{"formula": "CdI2-type magnesium bromide", "case": "S substitutional on Br (SBr), under -0.5% of biaxial strain in the (0001) plane, 1 in 18", "xc": "PBE+D3(BJ)", "substitution energy [eV]": 2.5}